Computed values

Q: What does r²SCAN+SOC give for a (001)-oriented triclinic V3W3Mo surface [P-1] (12.1-Å-thick slab)?
A: The electron work function is 4.1 eV.

Task: estimate the LDA result for a (10-10) film of VIrGa (about 12 Å thick (on the ordered crystal's own axes)).
Answer: electron work function 4.9 eV

Task: estimate the HSE06 result for a (10-10)-oriented hexagonal Mg3N2 surface [P63/mmc] (12.0-Å-thick slab).
Answer: VBM depth below vacuum 3.9 eV

Q: What does LDA give for an As_Ge center in tetragonal YNi2GeP [I4mm] (1 in every 5 substituted) (remark: doubtful: it includes the strain energy of another functional's geometry)?
A: The substitution energy is -0.2 eV.

Task: estimate the HSE06 result for a neutral V_Pt center (site 3 of 4) in tetragonal Pt9ZnSn2 [P4/mmm] (24-atom cell, μi = μi(pure element)) (remark: doubtful: it includes the strain energy of another functional's geometry).
Answer: formation energy E_f 1.3 eV

Q: What does r2SCAN give for a Co_Cu center (site 1 of 2) in tetragonal Cu3BiS4 [I-42m] (doped with 8.33% cobalt)?
A: The a-axis length is 5.511 Å, the unit cell dimension c is 10.57 Å, the ⟨d⟩ from the doped site to its 4 NNs is 2.104 Å and the ΔV/V (per-atom volumes) is -0.688 %.

Task: estimate the PBEsol result for orthorhombic BaScAuTe3 [Cmcm].
Answer: Debye temperature from elastic constants 179.5 K

Task: estimate the PBEsol result for monoclinic Ge5Si [P21/m].
Answer: lowest q = 0 optical phonon frequency ν_opt (minus sign if imaginary) 56.27 cm-1

Task: estimate the r2SCAN result for hexagonal BaGa3 [P63/mmc].
Answer: mean density of states in a window of roughly ±0.2 eV centred on EF 0.572 states/eV per atom

Task: estimate the PBEsol result for a Sb_B center in hexagonal Mg3BN3 (1 in every 6 substituted).
Answer: substitution energy 4.5 eV

Q: What does HSE06 give for the (010) surface of WSb2S [C2/m] (6.4 Å film)?
A: The electron work function is 4.2 eV.

Q: What does PBEsol give for a (010)-oriented orthorhombic CdNiF4 surface [Cmmm] (10.4-Å-thick slab)?
A: The max. atomic spin moment ms is 1.671 μ_B.